DFT results

formula & system & theory & total spin moment m$_{s}$ of the cell [Bohr magnetons] & highest spin magnetic moment among all atomic sites [Bohr magnetons] \\
\hline
tavorite-type LiPVO$_{4}$F & tin-on-phosphorus substitution ($\mathrm{Sn_{P}}$), 1 of 4 replaced & r2SCAN & 7 & 1.616 \\